Simulation summary

crystal	symmetry	theory	cell volume per atom [A^3/atom]
Fr3SbTe4	I-43m, cubic	r²SCAN+rVV10	49.0
NiSe4	C2/m, monoclinic	r²SCAN+rVV10	26.1
YHf3N3	P6/mmm, hexagonal	DFT (r2SCAN)	16.6
Cu2CoSe3	Pc, monoclinic	r²SCAN+rVV10	17.0
MgZr2SnO6	Pc	r²SCAN+rVV10	13.1
MnRu3Si4	P21	DFT (r2SCAN)	12.9
Mg7Zn2Fe21O39N	P1, triclinic	DFT (r2SCAN)	10.7
C3Sb5As	C2/m	r²SCAN+rVV10	22.7
Mn5Os2Ga	P-4m2	DFT (r2SCAN)	13.8
Cs2SrSnI6	P21/c	DFT (r2SCAN)	47.1
ScNi4Si3	Amm2, orthorhombic	DFT (r2SCAN)	12.4
Fe2S3	R-3c, rhombohedral	r²SCAN+rVV10	16.7